Computed values

4H-SiC (space group P63mc), interstitial Rh, 4H polytype, charge +1, spin 1, about C3v symmetry, nucleus: Si with 4 C at 1.79 to 2.04 Å and 1 Rh at 2.17 Å, 2.17 Å from the atom with the most spin, mean of 3 alike / r2SCAN on HSE06 geometries (remark: the ground state is unsure; the isotropic part lacks core polarization) / isotropic hyperfine constant a(²⁹Si): -4.32 MHz / ²⁹Si dipolar hyperfine coupling T (A∥ = a_iso + 2T): 2.35 MHz